A B atom (bonded to 3 Cl, and to O of the surface) of intact adsorbed BCl3 on (101) face of alpha-cristobalite SiO2 with 2.4 O-bound trimethylsilyl groups and 2.4 OH groups per square nanometre (coverage 0.61 per nm²) was studied in PBEsol ΔSCF on r2SCAN+rVV10 geometries (remark: its lab check passed, but had no case like this; one of several forms of this termination; at best metastable, as a reacted form is lower), where its B 1s core-electron binding energy (CEBE) from the adsorbate-free substrate's vacuum level on a scale anchored to one measured line equals 198.32 eV. A B atom (in B2H5; bonded to 3 H and B, and to O of the surface) of reacted B2H6 (split into B2H5 (on O) and H (on Ga)) on a-InGaZnO4 functionalized with OH at 6.9 groups/nm² (coverage 0.86 per nm²) was studied in HSE06 ΔSCF on r2SCAN+rVV10 geometries (remark: its lab check passed, but had no case like this; one small patch, and a learned potential made the glass; the surface is metastable, as it has a lower form; other products may be lower), where its B 1s core-electron binding energy (CEBE) from the adsorbate-free substrate's vacuum level on a scale anchored to one measured line equals 196.61 eV.